First-principles data

At the GGA-PBEsol level, aluminum in an interstitial position in gallium arsenide (charge state +3) shows an Al self-force constant (same in all directions) of 7.3 eV/Å².